{"formula": "Cs2SiSe4", "sg": "No. 12", "xc": "r2SCAN+rVV10", "u_rms(Cs) along a at 298 K [Å]": 0.162, "u_rms(Cs) along b at 298 K [Å]": 0.175, "root-mean-square displacement of cesium along the c axis at 298 K [Å]": 0.154, "u_rms(Si) along a at 298 K [Å]": 0.128, "u_rms(Si) along b at 298 K [Å]": 0.145, "root-mean-square displacement of silicon along the c axis at 298 K [Å]": 0.130}
{"formula": "AlInS2", "sg": "No. 12", "case": "at 300 K", "xc": "r2SCAN+rVV10", "percentage ratio of third-order to harmonic forces under classical thermal sampling": 19, "Γ_4ph as a percentage of Γ_total for heat-carrying phonons": 21, "coherence contribution to lattice thermal conductivity in percent": 9}